NbSnPtSe2S4, sheet; DFT-PBEsol; mixing energy relative to isostructural NbSnPtS6 and NbSnPtSe6 sheets 11.40 meV atom⁻¹